gas-phase dissociative ionization e⁻ + AlMe(OAc) → AlMe⁺ + OAc + 2 e⁻ / CCSD(T)//ωB97X-D3(BJ) (remark: not checked against measurements) / 0 K thermochemical limit for the reaction: 12.08 eV
amorphous In-Ga-O with In:Ga = 1:1, O atom (bonded to 3 Ga; 2.81 Å from the defect) at interstitial H (charge -1; as a hydroxyl; nearest metals Ga at 2.5 Å, In at 2.7 Å, Ga at 2.8 Å, In at 3.1 Å and Ga at 3.3 Å) / DFT (r2SCAN) (remark: not checked against measurements; a learned potential made the glass; it may ionize in a larger cell; metals trap two of the electrons, and in HSE06 such forms are almost never as stable as charge +1; includes a lasting rearrangement of the glass; without the cell's charged background, about 0.2 eV higher per unit of positive charge; with the core hole its sign may differ) / initial-state chemical shift of the O 1s binding energy from its mean in the defect-free film: 0.14 eV / initial-state contribution to the O 1s binding energy shift, referenced to the same atom with no defect present: -0.33 eV
fcc Ir(100) with a thin melt-quenched SiO2 overlayer, layer of 38 atoms per nm², mean of 2 samples, 118 Å² surface cell / LAK + Boltzmann transport (remark: the same calculation in r2SCAN missed its lab check; a learned potential made the layer) / 1 - p (0 for a specular surface): 0.735 / thickness-normalised excess resistivity Δρ·d for one surface of a thick film: 5.52 μΩ cm nm
SiMe3(OMe) adsorbed on amorphous SiO2 with 4.1 F per nm², coverage 0.69 per nm², intact / r²SCAN+rVV10 (remark: one small patch, and a learned potential made the glass; the surface is metastable, as it has a lower form) / deformation energy of the surface: 0.12 eV / deformation energy of the adsorbate: 0.05 eV / interaction energy (E_int) of the distorted fragments, adsorbate and surface: -0.85 eV / non-local dispersion part of the adsorption energy: -0.50 eV
β-gallium sesquioxide, C–F defect pair (C_O–F_O), charge 0, spin 1/2, on the O site with 3 Ga at a mean 1.91 Å and the O site with 3 Ga at a mean 1.87 Å, about C1 symmetry, nucleus: Ga with 1 C at 1.87 Å and 3 O at 1.87 to 1.90 Å, 1.87 Å from the atom with the most spin / hybrid DFT (HSE06) (remark: this charge is never the stable one) / ⁶⁹Ga quadrupolar coupling constant CQ: -43.2 MHz / η: 0.35 / atomic spin population (Voronoi partitioning): 0.013 electrons / site-projected net spin of s character (PAW sphere): -0.009 electrons / p-projected spin magnetization within the atom's PAW sphere: -0.002 electrons / d-orbital spin population in the atom's PAW sphere: 0.015 electrons
Si(110), with one H on each top Si atom, F atom (bonded to Si of the surface; one of 2 alike) of reacted F2 (split into 2 × F (on Si)), coverage 0.80 per nm² / r²SCAN+rVV10 (remark: other products may be lower) / F–Si(surf) bond length: 1.60 Å / z − z(top heavy atom of the adsorbate-free surface): 2.6 Å
a-InGaZnO4, O atom (bonded to 2 In and 1 Zn; 3.45 Å from the defect) at interstitial H (charge +1; as a hydroxyl; nearest metals In at 2.5 Å, In at 2.7 Å, In at 2.7 Å, Ga at 2.7 Å and Ga at 2.8 Å) / LAK on r²SCAN geometries (remark: such values missed their lab check; a learned potential made the glass) / ¹⁷O QCC (C_Q): 5.17 MHz
Co (P63/mmc), randomly placed interstitial O atoms, 6.2 per 100 lattice sites, begun with parallel moments, atoms at rest, averaged over directions / r²SCAN + Kubo-Greenwood on PBEsol geometries (remark: not checked against measurements; this functional tends to overestimate metals' moments) / ρ0↑ (↑ = spin parallel to the starting moments): 92 μΩ·cm / spin-resolved residual resistivity for spin opposite to the starting magnetization: 140 μΩ·cm
NbF2(ads) → NbF(ads) + F(ads) on Si-terminated NbSi2(10-12) / RPBE//rev-vdW-DF2 (remark: this method puts whole depositions too far uphill; the surface itself rearranges) / reaction energy E_rxn, non-interacting separate adsorbates: -0.41 eV
the gas-phase reaction Rh(EtCp)(chd) → Rh(EtCp) + chd, chd: 1,3-cyclohexadiene / PBE0-D3(BJ) (remark: not checked against measurements) / BDE at 298 K: 332.1 kJ mol⁻¹ / entropy change of the reaction at 298 K and 1 bar: 220 J/(mol K)
hydroxylated monoclinic ZrO2(-111), with 4.5 bridging OH per nm², reaction O-H* + Hf(NMe2)4 → O-Hf(NMe2)3* + HNMe2 (Hf(NMe2)4 = tetrakis(dimethylamido)hafnium) at a full inhibitor layer of butanethiol (bound by BuSH + OH* → C4H9S* + H2O; 3.0 per nm²), less one molecule per cell,, 1.33 nm² cell, gas at 10 Pa / transition-state theory on HSE06-D3(BJ)//r²SCAN+rVV10 (remark: not checked against measurements; an unconfirmed saddle; with estimated vibrations) / Arrhenius activation energy for reaction from the adsorbed state (250 °C): 0.69 eV / log10 of the rate constant from the adsorbed state in s⁻¹ at 250 °C: 6.5 / lg(k_rev/s⁻¹), T = 250 °C: 10.1 / log10 of the reaction probability at 250 °C: -3.9
fivefold-coordinated site on the α-AlF3 (01-12) surface, reaction AlBr* + 2 F* → Al vacancy + AlF2Br(g) at a top Al atom (originally bonded to 5 F), 1.92 nm² cell / rev-vdW-DF2//r²SCAN+rVV10 (remark: not checked against measurements; a state may be metastable) / ΔE_des of the etch product: 3.98 eV
niobium diboride (NbB2) (P6/mmm), vacancy-assisted Co migration, on Nb's site, paired with a vacancy of Nb / optB86b-vdW on r²SCAN geometries (remark: the same calculation in r2SCAN missed its lab check; an upper bound; a lower path may be missing) / Ea for diffusion at constant cv: 4.66 eV
Ru(0001), with a full layer of H in fcc hollows, F atom (bonded to Ru of the surface; F-surface Ru 2.01 Å) of reacted ClF3 (split into ClF2 (on Ru) and F (on Ru)), coverage 0.99 per nm² / PBEsol ΔSCF on r²SCAN+rVV10 geometries (remark: not checked against measurements; other products may be lower) / F 1s CLS w.r.t. site-averaged Cl-bound F in ClF3(g) (adsorbate-free surface WF added): -6.00 eV
B1 MgO with 4 substitutional Be on the Mg sublattice per 16-formula-unit supercell, one quasi-random cell, (001) film at +2% biaxial strain, space group P1, pseudocubic axes a ≤ b / r²SCAN+rVV10 (remark: not checked against measurements) / lattice constant a: 4.225 Å / lattice parameter b: 4.234 Å / unit-cell edge length c: 4.121 Å / formula unit volume Vfu: 18.41 Å^3 / maximum lattice angle deviation from 90°: 1.5 °
near-interface oxygen vacancy in a-Al2O3/a-In3GaZn2O8, 6.6 Å into the amorphous In3GaZn2O8 from interface 2, total charge +2, reaction: H in the O vacancy + H on a nearby anion → the vacancy + H2 / HISS + transition-state theory with a kT/h prefactor (remark: one path at one site in one model; not checked against measurements) / log10 kf (kf in s⁻¹, ZPE-corrected) at 125 °C: -4.5 / log10 kf (kf in s⁻¹, ZPE-corrected) at 400 °C: 2.8
clean GaAs(001)-c(4×4)β, strained by −3.0% in its plane, reaction 2 As (top layer) → As2(g) + a dimer vacancy (desorption of a group V dimer) at the two atoms of one dimer (bare As and bare As), the dimer is the middle one of its block, 1.20 nm² cell / RPBE//r²SCAN+rVV10 (remark: not checked against measurements; for the first to leave a perfect terrace) / energy change of reaction, final state = separated products: 3.78 eV
reaction [Ga(H2O)6]³⁺ + HPO4²⁻ ⇌ [Ga(H2PO4)(OH)(H2O)4]⁺ + H2O in aqueous solution, ligand, in any protonation state: phosphate / r²SCAN-D4/SMD//B3LYP-D4 with 12 explicit outer waters (remark: the same calculation in ωB97M-V/SMD missed its lab check; the method's mean absolute error on like measurements is 1.9 log units) / log K for binding at 25 °C: 2.7
amorphous HfO2 with 6.7 OH per nm², reaction Hf(NMe2)4 → HfC8H24N4(H)* (in which the surface's O-H bond parts, with what it took from the surface in brackets; Hf(NMe2)4 = tetrakis(dimethylamido)hafnium) at a full inhibitor layer of (dimethylamino)trimethylsilane (bound by SiMe3(NMe2) + H* → SiC3H9* + C2H7N; 2.5 per nm²), less one molecule per cell,, 1.19 nm² cell, gas at 10 Pa / transition-state theory on rev-vdW-DF2//r²SCAN+rVV10 (remark: not checked against measurements; from a constrained structure, not a true saddle; one patch of a glass that a learned potential made; the product can fall back, so it assumes a further step that takes 1 s; with estimated vibrations) / log10 of the net rate per site in s⁻¹ at 150 °C, for this reaction in the absence of competing ones: -9.1 / log10 of the net rate per site in s⁻¹ at 250 °C, for this reaction in the absence of competing ones: -11.4 / log10 of the net rate per site in s⁻¹ at 350 °C, for this reaction in the absence of competing ones: -12.9
the Σ19 (116)[1-10] symmetric tilt grain boundary in bcc V / r²SCAN + Landauer transport (remark: this method missed its lab check; may be that of a magnetically ordered state, which other functionals don't give; may not be converged; its magnetic state is unsure) / spin-up specific resistance: 3.12 fΩ m² / specific resistance of the spin-down channel: 3.50 fΩ m²
beta-trisilicon tetranitride (P63/m), Bi dopant on a Si site, net spin 1 μB at charge 0 and 0 μB at charge -1, in a metastable form at charge -1 / hybrid DFT (HSE06) (remark: one charge is never the lowest (negative U)) / ΔQ (0/-1): 5.01 amu^½ Å / largest atomic displacement between the 0 and -1 charge states: 0.31 Å
the gas-phase dissociative ionization e⁻ + Ga(O)H → GaO + H⁺ + 2 e⁻ / PBE0-D3(BJ)//ωB97X-D3(BJ) (remark: not checked against measurements) / 0 K thermochemical limit for the reaction: 16.48 eV
Cr–Ru pair (neutral atoms, isolated), lowest electronic state found, head-on collision, by centre-of-mass energy / scalar-relativistic CCSD(T) (remark: not checked against measurements) / r_min(E = 100 eV): 0.998 Å / r_min(E = 300 eV): 0.797 Å / r_min(E = 1000 eV): 0.595 Å / r_min(E = 3000 eV): 0.4132 Å
amorphous In-Zn oxide (In:Zn = 1:5), Zn atom (neighbours O at 1.96, 1.98, 2.01 and 2.12 Å; H at 1.76 Å; nearest metal Zn at 2.68 Å; 1.76 Å from the defect) at interstitial H (charge 0; as H on metal; nearest metals Zn at 1.7 Å, Zn at 1.8 Å, Zn at 2.9 Å, Zn at 3.2 Å and Zn at 3.2 Å) / DFT (r2SCAN) (remark: a learned potential made the glass; the isotropic part lacks core polarization; this form is never the stable one in HSE06) / ⁶⁷Zn isotropic hf coupling: -38.1 MHz / smallest-magnitude principal component of the zinc-67 hyperfine interaction: -27.6 MHz / ⁶⁷Zn hyperfine tensor eigenvalue of second-largest magnitude: -33.0 MHz / zinc-67 principal hyperfine parameter A of largest magnitude: -53.6 MHz
a-In-Zn-O (In:Zn = 1:3) containing an O_i defect, at a site where it rests at charge 0 as a peroxide ion, with O bonded to Zn at 2.12 Å, In at 2.16 Å, and O bonded to Zn at 1.99 Å, Zn at 2.04 Å, Zn at 2.13 Å / DD-PBE0 (remark: a learned potential made the glass; not checked against measurements, and a related check on crystals missed; a single hole may be bound too weakly; one site in one model) / (0/-1) defect level below the bottom of the conduction band: 0.70 eV / (-1/-2) defect level below the bottom of the conduction band: 1.22 eV / (0/-1) defect level above the top of the valence band: 2.08 eV / (-1/-2) defect level above the top of the valence band: 1.56 eV
K–Zr pair (neutral atoms, isolated), lowest electronic state found, head-on collision, by centre-of-mass energy / scalar-relativistic ωB97M-V (remark: not checked against measurements) / r_min(E = 1000 eV): 0.557 Å / r_min(E = 3000 eV): 0.3818 Å
the gas-phase dissociation MnI(CO)2 → MnI(CO) + CO / r²SCAN-D4//ωB97X-D3(BJ) (remark: not checked against measurements) / bond dissociation energy at 0 K: 0.90 eV
gaseous BCl(NEt2), name: chloro(diethylamido)boron / binary-encounter-Bethe (BEB) theory on Hartree-Fock orbitals with an ωB97M-V threshold (remark: not checked against measurements) / ⟨σ_ion v⟩ for Maxwellian electrons at kT_e = 2 eV: 5e-16 m³/s / ⟨σ_ion v⟩ for Maxwellian electrons at kT_e = 3 eV: 3.4e-15 m³/s / ⟨σ_ion v⟩ for Maxwellian electrons at kT_e = 5 eV: 2.1e-14 m³/s / ⟨σ_ion v⟩ for Maxwellian electrons at kT_e = 10 eV: 1.1e-13 m³/s
wurtzite AlN (P63mc), Pt on Al's site, charge -3, Pt relaxed off the site, no free-carrier scattering, 1e20 defects/cm³ / HSE06 (partly with r²SCAN force constants) + T-matrix and Boltzmann transport (remark: the same calculation in r2SCAN missed its lab check on dopants that give free carriers; the defect's scattering is probably a little low) / average phonon-defect relaxation rate 1/τ at 2 THz, force-constant change only: 1.1 ns⁻¹ / average phonon-defect relaxation rate 1/τ at 3 THz, force-constant change only: 7.1 ns⁻¹ / average phonon-defect relaxation rate 1/τ at 4 THz, force-constant change only: 54 ns⁻¹ / average phonon-defect relaxation rate 1/τ at 6 THz, force-constant change only: 180 ns⁻¹ / average phonon-defect relaxation rate 1/τ at 8 THz, force-constant change only: 210 ns⁻¹ / average phonon-defect relaxation rate 1/τ at 12 THz, force-constant change only: 190 ns⁻¹
bare (110) face of molybdenum, reaction MoO2(acac)2 → C10H13MoO6* + H* (by C-H scission; MoO2(acac)2 = bis(acetylacetonato)dioxomolybdenum) at a full inhibitor layer of bis(dimethylamino)dimethylsilane (bound by SiMe2(NMe2)2 → SiC6H17N2* + ½ H2; 2.0 per nm²), less one molecule per cell,, 1.54 nm² cell / r²SCAN+rVV10 / TS bond length of the reacting C–H pair: 1.61 Å / TS bond length of the reacting H–Mo pair: 1.87 Å / TS bond length of the reacting C–Mo pair: 2.47 Å
aqueous conversion of [Ba(HPO4)(H2O)8] (capped square antiprismatic, singlet, ligand bound by 1 phosphoryl O, protonated at phosphoryl O) to [Ba(HPO4)(H2O)7] (dodecahedral, singlet, ligand bound by 1 phosphoryl O, protonated at phosphoryl O), balanced by liquid water; ligand, in any protonation state: phosphate / r²SCAN-D4/SMD//B3LYP-D4 with no outer waters (remark: not checked against measurements) / standard-state Gibbs free energy change (25 °C): -7.9 kJ mol⁻¹
gaseous SH, name: sulfanyl radical / ωB97M-V//ωB97X-D3(BJ) (remark: not checked against measurements) / VIE: 10.40 eV / AIE: 10.39 eV / electron affinity at the fixed neutral geometry: 2.26 eV / VDE (anion): 2.26 eV